Calculated properties

crystal, symmetry, method, result
CaPd5, P6/mmm, DFT-r2SCAN, formation energy -0.37 eV/atom
Cr2TiSe4, "Cm, #8", DFT-HSE06, theoretical gap of one spin 1.96 eV
Ca5Cu2Sn5, "Immm, #71", DFT-r2SCAN, states at the Fermi level per eV per atom of its element (Ca 3d) 0.30; states at the Fermi level per eV per atom of its element (Cu 3d) 0.13; states at the Fermi level per eV per atom of its element (Sn 5s) 0.036; states at the Fermi level per eV per atom of its element (Sn 5p) 0.53
Ba2Au3Zn4Al, "P-4m2, #115", DFT-r2SCAN, mean Bader basin volume (Ba) 25.9 Å³; mean Bader basin volume (Au) 28.1 Å³; mean Bader basin volume (Zn) 17.8 Å³; mean Bader basin volume (Al) 17.9 Å³
CrNiRhPt, "Pmmm, #47", DFT-r2SCAN, absorption of a small sphere in water (400 to 700 nm) 8.7 μm²/μm³; absorption of a small sphere in water (700 to 1350 nm) 3.9 μm²/μm³
Cs2LiAs, "Cmcm, #63", r²SCAN+rVV10, formation energy -0.60 eV/atom
Mg2Ni2Sn, "C2/c, #15", DFT-r2SCAN, states at Fermi level with spin-orbit coupling 0.49 per eV per atom
Cu3Ge, I4/mmm, DFT-r2SCAN, states at the Fermi level 0.26 per eV per atom
Y2Ni7Sn3, Cmce, DFT-r2SCAN, formation energy -0.40 eV/atom
Ba3TiSn2O9, P-3m1, DFT-r2SCAN, electron effective mass 0.69 m_e
PaIrS4, "Cccm, #66", DFT-r2SCAN, theoretical band gap 0.92 eV
Sr2Ni12P7, "P-6, #174", DFT-r2SCAN, wavelength (dip in reflectance) 400 nm; reflectance (dip in reflectance) 34 %
RhPtZnIn, "Pmmm, #47", DFT-r2SCAN, unscreened plasma energy of free electrons 5.14 eV; least unscreened plasma energy over polarisations 4.31 eV; lowest plasmon 15.34 eV; plasmonic quality −ε1/ε2 at 633 nm 0.22; sunlight absorbed by an opaque piece 40 %; daylight through a 10 nm film 30 %
C12H10BrCuN6, "P-1, #2", r²SCAN+rVV10, "electrons per atom (filled shells, H 1s) 0.6; band centre from the valence band top (filled shells, H 1s) -7.45 eV; electrons per atom (filled shells, Br 4p) 5.7; band centre from the valence band top (filled shells, Br 4p) -2.31 eV"
Zr2CoRu, "Fm-3m, #225", DFT-r2SCAN, absorption of a small sphere in water (400 to 700 nm) 9.7 μm²/μm³; absorption of a small sphere in water (700 to 1350 nm) 6.2 μm²/μm³
SrY2IrO6, "P21/c, #14", DFT-r2SCAN, theoretical band gap 0.43 eV